| crystal | space group | functional | result |
|---|---|---|---|
| Ga3S | R-3m, #166 | r2SCAN+rVV10 | volume per atom 18.0 Å³/atom |
| ScVO3 | Ibca, #73 | DFT (r2SCAN) | density 4.31 g/cm^3; energy relative to the most stable decomposition products 26 meV/atom; cohesive energy (E_coh) 6.67 eV atom⁻¹ |
| Ba2Si5N8 | Pmn21, #31 | DFT (r2SCAN) | volume per atom 12.6 Å³/atom |
| SnSi2Te6 | C2/c | r2SCAN+rVV10 | shear elastic modulus 12 GPa; Young's modulus 30 GPa |
| CaCuSn | F-43m | DFT (r2SCAN) | volume per atom 23.5 Å³/atom |
| TmRh3C | Pm-3m, #221 | phonons alone in r2SCAN, at 300 K | electronic mean free path ℓ at T = 300 K from r²SCAN, with any spin–orbit coupling correction included 51.3 nm; phonon contribution to the electrical resistivity at 300 K 27.15 μΩ·cm |
| BaIn2Te4 | Cccm, #66 | Boltzmann equation in r2SCAN | Wigner coherence term as a fraction of the total lattice thermal conductivity at 300 K (r2SCAN, Boltzmann transport) 5.46 %; κL,max/κL,min (r2SCAN, 300 K) 1.83; lowest directional κL at 300 K (r2SCAN) 0.98 W/mK; average frequency-normalised phonon broadening at 300 K at the r2SCAN level 1.8 %; direction-averaged lattice contribution to the thermal conductivity at 300 K from Boltzmann transport theory at the r2SCAN level 1.25 W/mK |
| Sr4SiAs4 | P-43n, #218 | r2SCAN+rVV10 | κL along the highest-κ direction at 300 K (r2SCAN, BTE) 2.24 W/mK |